{"formula": "Mg3Rh2PdIn3", "sg": "P-62m", "xc": "DFT-r2SCAN", "real relative permittivity (n² − k²) at 633 nm": -2.7, "ε2 at 633 nm": 14}
{"formula": "K2CaYbBi2", "sg": "P-4m2", "xc": "r2SCAN+rVV10", "modulus of elasticity in shear [GPa]": 9.9, "Young's modulus [GPa]": 25.4, "negative ratio of transverse to axial strain": 0.28, "crystallographic density Dx [g cm⁻³]": 4.95, "bulk modulus [GPa]": 19.1, "universal anisotropy": 0.76}
{"formula": "meisserite (Na5UO2(HSO4)(SO4)3·H2O)", "xc": "DFT-r2SCAN", "sulfur 3p occupation number per atom": 1.2, "occupied S 3p band centre relative to the VBM [eV]": -6.12, "oxygen 2p occupation number per atom": 4.8, "occupied O 2p band centre relative to the VBM [eV]": -2.94}
{"formula": "darapskite (Na3(NO3)(SO4)·H2O)", "xc": "r2SCAN+rVV10", "first-neighbor distance r(H–O) [Å]": 0.97, "first-neighbor distance r(N–O) [Å]": 1.25, "first-neighbor distance r(S–O) [Å]": 1.47, "first-neighbor distance r(Na–O) [Å]": 2.27}